Computed values

amorphous InGaZnO4 of low density (5.24 g/cm³), Ga atom (neighbours O at 1.81, 1.83 and 1.83 Å; H at 1.64 Å; nearest metal Zn at 2.68 Å; 1.64 Å from the defect) at an O vacancy holding one H (charge +1; as H on metal; the missing O was bonded to 2 Ga and 1 Zn; nearest metals Ga at 1.8 Å, Ga at 1.9 Å, Zn at 2.6 Å, Zn at 3.0 Å and Zn at 3.2 Å) | LAK on r2SCAN geometries (remark: such values missed their lab check; a learned potential made the glass; the sign means little, as η is near 1) | ⁷¹Ga quadrupolar coupling constant C_Q -4.9 MHz | quadrupolar asymmetry parameter ηQ 0.89